DFT results

Calculations on HfSi₂C₃ (space group P3m1) with r2SCAN yield a lowest optical phonon at the zone centre (negative if imaginary) of -27.81 cm⁻¹, a mean electronic relative permittivity of 10.08 and a long-wavelength refractive index (mean over directions) of 3.175.
Calculations on ordered Pb₂TeBr₀.₅Cl₁.₅ (space group Cm) with HSE06 yield a calculated band gap of 2.4 eV.
Calculations on CaZnGa2Al (space group I-4m2) (-1.5% biaxial strain in the (001) plane) with HISS (remark: without LO-TO splitting) yield a top optical phonon of 287 cm-1.
With rVV10, we obtain for MgOBr (space group C2/m) a volume of 18 Å³/atom.